Simulation summary

Formula	Theory	Remark	Electron barrier [eV]	Hole barrier [eV]	experiment
Fm-3m gold(110) on top of Pnma yttrium scandate (001)	r2SCAN+rVV10 with HSE06 band edges	this method failed a lab check: a barrier's change between two metals on one substrate	4.25	2.06	-
4H-SiC(0001)/copper interface	r2SCAN with HSE06 band edges	this method failed its lab check	1.69	1.44	Cu on SiC (4H): Schottky barrier for electrons = 1.8 eV (300 K, n-type, I-V); Cu on SiC (6H): Schottky barrier for holes = 1.39 eV (300 K, p-type, C-V)
aluminum nitride (0001)/tungsten disilicide interface	r2SCAN with HSE06 band edges	this method failed its lab check	2.99	2.62	-
Fm-3m niobium carbide (100) on top of P-1 HZO(001) [baddeleyite (001)]	r2SCAN+rVV10 with HSE06 band edges	this method failed a lab check: a barrier's change between two metals on one substrate	1.26	4.11	-
TiN on diamond(110)	r2SCAN with HSE06 band edges	this method failed its lab check	4.50	0.79	-
gallium phosphide (110)/YPd3 interface	r2SCAN with HSE06 band edges	this method failed its lab check	1.50	0.73	-
IrGa on AlN(0001)	r2SCAN with HSE06 band edges	this method failed its lab check	2.61	3.00	-
Ga2AsP(110)/iridium interface	r2SCAN with HSE06 band edges	this method failed a lab check: a barrier's change between two contacts on one III–V crystal; this method failed a lab check: a barrier's change between two nitrides or other such compounds on Si or Ge	1.19	0.61	-